Computed values

crystal & space group & method & remark & bulk-to-shear modulus ratio & speed of sound (longitudinal) [km s⁻¹] & shear sound velocity [km s⁻¹] & mean sound velocity vm [km s⁻¹] & characteristic Debye temperature Θ [K] & amorphous limit of the lattice thermal conductivity [W/mK] & observed \\
\hline
simple cubic Sb & - & r2SCAN+rVV10 & metallic, and in good metals electrons carry most of the heat & 2.09 & 3.86 & 2.09 & 2.33 & 225 & 0.47 & Sb (R-3m): longitudinal speed of sound 3.42 km/s, transverse speed of sound 1800 m/s, or 1.8 km/s (295 K), Debye temperature 204 K (calorimetric, heat capacity fit) \\
AgZnNi2F8 & C2/m & r2SCAN+U & - & 3.57 & 5.43 & 2.45 & 2.76 & 358 & 1.1 & - \\